r2SCAN predicts that F at the Σ5 symmetric tilt grain boundary with [001] tilt axis and (310) GB plane in bcc W (ground-state interstitial site, Γ = 1/0.79 atoms/nm²) (remark: this method missed its lab check) has a segregation energy from a substitutional site in bulk W (negative if bound) of -2.91 eV.